Calculated properties

With transition-state theory on HSE06-D3(BJ)//r2SCAN+rVV10, we obtain for the reaction Ru(EtCp)* + H2 → RuH(EtCp)* + H* (with that H on an atom that held the fragment) on methylated amorphous SiO2 (a model of SiOCH), with 2.8 Si-CH3 and 1.4 OH per nm², carrying the product of O-H* + Ru(EtCp)(dmpd) → O-Ru(EtCp)* + Hdmpd (surface cell area 1.45 nm², p = 10 Pa) (remark: not checked against measurements; one patch of a glass that a learned potential made; the precursor's own reaction is doubtful; the product can fall back, so it assumes a further step that takes 1 s; the slab may have a lower form) a log10 of net reaction events per site per second at 150 °C, disregarding competing reactions of -14.9, a log10 of net reaction events per site per second at 250 °C, disregarding competing reactions of -14.0, a log10 of net reaction events per site per second at 350 °C, disregarding competing reactions of -13.4 and a log10 of net reaction events per site per second at 450 °C, disregarding competing reactions of -13.0.